Computed values

## Ir-Cu-Zn compound Ir2CuZn8 (Immm, #71)
r²SCAN results
density of states at the Fermi energy including spin-orbit interaction: 0.33 per eV per atom
cohesive energy per atom with spin-orbit coupling (SOC): 2.73 eV per atom

## Na2ZrMo3O12 (sodium zirconium molybdenum oxide) (C2/c, #15)
r2SCAN shifted to the HSE06 gap results
static refractive index n(0): 2.12
clamped-ion dielectric permittivity ε(∞): 4.51
refractive index at 589 nm: 2.19
optical birefringence (λ → ∞): 0.079
optical birefringence at 589 nm: 0.087
Abbe value: 24

## CaRhGe (calcium rhodium germanide) (P4/nmm, #129)
r²SCAN results
absorption cross section per unit volume of a small sphere in water from 400 to 700 nm: 19 μm²/μm³
absorption cross section per unit volume of a small sphere in water from 700 to 1350 nm: 7.0 μm²/μm³

## Ca-Cu-Al compound Ca2CuAl (Amm2, #38)
r²SCAN results
energy width ΔE of the hyperbolic window: 0.00 eV
mean interband ε″ (800–2500 nm): 23

## Ca-Nb-Rh compound CaNbRh (P4/nmm, #129)
r2SCAN+rVV10 results
bare intraband plasma frequency ħω_p: 3.35 eV
unscreened plasma energy (minimum over polarisation directions): 2.32 eV
lowest-energy plasmon: 10.70 eV
solar absorptance αs (opaque): 42 %
fraction of daylight transmitted by a 10-nm-thick film: 19 %
energy width ΔE of the hyperbolic window: 0.00 eV

## MgGa2TiO6 (magnesium gallium titanium oxide) (R3, #146)
HSE06 results
computed band gap: 5.1 eV

## ErYO2Se (P3m1)
r²SCAN results
ΔHf: -3.5 eV per atom

## Ba-Cu-Sn compound BaCu9Sn4 (I4/mcm, #140)
r²SCAN results
N(EF): 0.18 per eV per atom